Calculated properties

We ran DFT-r2SCAN on O2Pr2S(01-11) in #164 and found that its γ_surf is 0.73 J/m2.
When CrLi4O6Pd(10-1) in #5 is calculated with r2SCAN+rVV10, the γ_surf is 1.05 J/m2.
We ran r2SCAN+D4 on BiTe3Zr4(11-21) in #187 (remark: perhaps lowered by a distortion) and found that its γ_surf is 1.16 J/m2.
We ran DFT-r2SCAN on Al16Pd7Sc6(211) in #225 and found that its γ_surf is 1.55 J/m2.
When AgCaGe(11-21) in #189 is calculated with DFT-r2SCAN, the γ_surf is 0.89 J/m2.
We ran r2SCAN+rVV10 on the (110) surface of half-Heusler YNiBi in F-43m (no spin) and found that its γ_surf is 1.41 J/m2.
We ran r2SCAN+rVV10 on NbO56Se7Te16(22-1) in #8 and found that its γ_surf is 0.45 J/m2.
We ran DFT-r2SCAN on AlZn3Zr2(010) in #25 and found that its γ_surf is 1.85 J/m2.
When Bi3Br2NaO4(113) in #38 is calculated with DFT-r2SCAN, the γ_surf is 0.49 J/m2.
We ran DFT-r2SCAN on the (211) surface of CaGdAl4 in F-43m and found that its γ_surf is 1.15 J/m2.
When the (013) surface of CdSnGeAsP in P1 is calculated with r2SCAN+rVV10, the γ_surf is 0.82 J/m2.
We ran DFT-PBEsol on CuNbO3(110) in #12 and found that its γ_surf is 0.54 J/m2.
We ran DFT-r2SCAN on GaMn2Pt5(110) in #65 and found that its γ_surf is 1.87 J/m2.
When STi2Zr(041) in #63 is calculated with DFT-r2SCAN, the γ_surf is 1.97 J/m2.
We ran DFT-r2SCAN on BiGa7Mg4N16Sn4(100) in #82 and found that its γ_surf is 1.51 J/m2.
We ran DFT-r2SCAN on Al2O4Pb(010) in #40 and found that its γ_surf is 1.15 J/m2.